Au3 Ni1 Ta1 (space group C2/c); PBEsol; volume 15.7 Å3/atom
As7 In8 Sb1 (space group P-4m2); LDA; volume 28.4 Å3/atom
hexachlorobenzene (C6Cl6); HSE06+D3; volume 20.1 Å3/atom
Cd2 S3 Sn1 (space group P-3m1); PBEsol; volume 21.1 Å3/atom
Cd6 Mg1 S6 Se2 Zn1 (space group Fmm2); r2SCAN; volume 25.1 Å3/atom
Cd3 Se3 Te2 Zn2 (space group R3m), at 4 GPa; r2SCAN; volume 22.0 Å3/atom
Al2 C3 Ti5 (space group R-3m), +2% biaxial strain in the (11-20) plane; PBEsol; volume 13.3 Å3/atom
Co3 Ni1 Pd4 (space group Pmm2), +0.5% uniaxial strain along [010]; PET-OMat-S (machine-learned potential); volume 13.3 Å3/atom